| formula | symmetry | method | energy cost of F2 loss [eV per molecule] | first-stage gravimetric F2 release capacity [%] |
|---|---|---|---|---|
| LaNiF7 | P21 | r²SCAN | 1.11 | 5.7 |